First-principles data

At the DFT (PBE) level, rhombohedral Pt$_2$Co$_3$Si$_{10}$ (No. 166) shows a formation enthalpy of -0.39 eV atom⁻¹.
According to DFT (PBE), tetragonal Sr$_2$HfPbO$_6$ (No. 123) has a formation enthalpy of -2.44 eV atom⁻¹.
At the DFT (PBEsol) level, SrHfCl2 (P-3m1) shows a formation enthalpy of -0.96 eV atom⁻¹.
At the PET-OMat-S (machine-learned potential) level, tetragonal EuPd$_2$Ge$_2$ (No. 129) shows a formation enthalpy of -0.75 eV atom⁻¹.
At the MS2 level, hexagonal YNi$_2$Al$_3$ (No. 191) (remark: doubtful: it includes the strain energy of another functional's geometry) shows a formation enthalpy of -0.64 eV atom⁻¹.
At the WC level, trigonal ordered CuIn$_{0.5}$Al$_{0.5}$O$_2$ (No. 164) shows a formation enthalpy of -1.52 eV atom⁻¹.
According to DFT (PBE), a sheet of Ga2Se2Te (remark: doubtful: it includes the strain energy of another functional's geometry) has a formation enthalpy of -0.33 eV atom⁻¹.
According to SevenNet-0 (machine-learned potential), tetragonal Cs$_3$NbO$_8$ (No. 121) has a formation enthalpy of -1.39 eV atom⁻¹.
According to PET-OMAD-S (machine-learned potential), rhombohedral ZnPb$_4$Se$_4$S$_4$ (No. 160) has a formation enthalpy of -0.15 eV atom⁻¹.
At the AM05 level, trigonal ScLuAl$_2$O$_6$ (No. 164) (remark: doubtful: it includes the strain energy of another functional's geometry) shows a formation enthalpy of -3.34 eV atom⁻¹.
According to PBEsol+D3, trigonal Zn$_2$PCl (No. 156) (remark: doubtful: it includes the strain energy of another functional's geometry) has a formation enthalpy of -0.41 eV atom⁻¹.
At the PET-OMat-S (machine-learned potential) level, Nb3V3SnGe (Pmm2) shows a formation enthalpy of -0.14 eV atom⁻¹.
According to MACE-MPA-0+D3(BJ) (machine-learned potential), orthorhombic ordered Ga$_{0.2}$Al$_{0.8}$N (No. 44) has a formation enthalpy of -1.36 eV atom⁻¹.
At the r2SCAN meta-GGA level, rhombohedral ZnSnBi$_2$ (No. 160) (remark: doubtful: it includes the strain energy of another functional's geometry) shows a formation enthalpy of 0.07 eV atom⁻¹.
According to r2SCAN meta-GGA, Zr3GeO8 (Pmmm) has a formation enthalpy of -3.03 eV atom⁻¹.
According to r2SCAN meta-GGA, kappa-Fe$_3$AlC (remark: doubtful: it includes the strain energy of another functional's geometry) has a formation enthalpy of 0.02 eV atom⁻¹.
At the PBE+U level, monoclinic CaCr$_2$SiO$_6$ (No. 5) shows a formation enthalpy of -2.76 eV atom⁻¹.
At the r2SCAN+rVV10 level, orthorhombic Pd$_3$Nb$_2$Te$_8$ (No. 55) (remark: doubtful: it includes the strain energy of another functional's geometry) shows a formation enthalpy of -0.47 eV atom⁻¹.
At the PW91 level, Sc2Pb (P63/mmc) (remark: doubtful: it includes the strain energy of another functional's geometry) shows a formation enthalpy of -0.34 eV atom⁻¹.
At the SevenNet-0 (machine-learned potential) level, tetragonal RuCoSi$_4$ (No. 123) shows a formation enthalpy of -0.43 eV atom⁻¹.
According to DFT (PBE), MgSO (R3) has a formation enthalpy of -1.39 eV atom⁻¹.
At the DFT-LDA level, orthorhombic SnZnO$_2$ (No. 36) (remark: doubtful: it includes the strain energy of another functional's geometry) shows a formation enthalpy of -1.40 eV atom⁻¹.
At the DFT (PBEsol) level, monoclinic PdZnP$_4$ (No. 7) shows a formation enthalpy of -0.25 eV atom⁻¹.
According to DFT (PBE), hexagonal ordered MnSe$_{0.5}$Te$_{0.5}$ (No. 187) (remark: doubtful) has a formation enthalpy of -0.24 eV atom⁻¹.
According to RPBE, orthorhombic MnFe$_3$ (No. 65) (remark: doubtful: it includes the strain energy of another functional's geometry) has a formation enthalpy of 0.06 eV atom⁻¹.
According to DFT (PBE), GeSi4C5 (R3m) has a formation enthalpy of -0.13 eV atom⁻¹.
According to PBE+U, tetragonal Mg$_2$GdPt$_9$ (No. 127) has a formation enthalpy of -0.54 eV atom⁻¹.
At the PET-OMat-S (machine-learned potential) level, orthorhombic Sc$_2$BN$_3$ (No. 71) shows a formation enthalpy of -0.74 eV atom⁻¹.
According to DFT (PBEsol), trigonal ZnCdHgSe$_3$ (No. 156) has a formation enthalpy of -0.45 eV atom⁻¹.
According to PET-OMAD-S (machine-learned potential), tetragonal W$_3$Nb$_2$ (No. 139) has a formation enthalpy of -0.02 eV atom⁻¹.
At the DFT (PBE) level, orthorhombic Nb$_2$O$_5$ (No. 55) (remark: doubtful: it includes the strain energy of another functional's geometry) shows a formation enthalpy of -2.67 eV atom⁻¹. As measured, Nb2O5 (phase not stated) has a formation enthalpy of -463.2 kcal/mol (298 K).
At the DFT (PBE) level, monoclinic ordered Hf$_{0.25}$Zr$_{0.5}$Ti$_{0.25}$Si$_2$ (No. 8) shows a formation enthalpy of -0.60 eV atom⁻¹.